Within MACE-MPA-0 (machine-learned potential), Sr4NbSnTi2O12 in I4/mmm (remark: doubtful: the cell and its end members may not have kept one structure) is found to have an energy of mixing from Sr2NbTiO6 and Sr2SnTiO6 in the P4/mmm structure of -14.66 meV/atom.